With MACE-MPA-0 (machine-learned potential), we obtain for Pb2Zn2SeTe3 (P-4m2) a ΔE_f of -0.35 eV atom⁻¹.
With LDA, we obtain for AuCu2Al (F-43m) (remark: doubtful: it includes the strain energy of another functional's geometry) a ΔE_f of -0.23 eV atom⁻¹.
With HSE06+D3(BJ), we obtain for Ti2Cl3Br3 (Amm2) (remark: doubtful: it includes the strain energy of another functional's geometry) a ΔE_f of -1.70 eV atom⁻¹.
Calculations on InAlAsSb (P2_1/m) with LDA (remark: doubtful: it includes the strain energy of another functional's geometry) yield a ΔE_f of -0.07 eV atom⁻¹.
With MACE-MPA-0 (machine-learned potential), we obtain for PdNiCu3 (C2/c) a ΔE_f of -0.02 eV atom⁻¹.
Calculations on FePb2C6P6 (P-3) with r²SCAN+rVV10 yield a ΔE_f of 1.05 eV atom⁻¹.
Calculations on Ru3Ir4Co (Amm2) with SevenNet-l3i5 (machine-learned potential) yield a ΔE_f of 0.01 eV atom⁻¹.
With r2SCAN, we obtain for HfAuSiAs (P4/nmm) a ΔE_f of -0.43 eV atom⁻¹.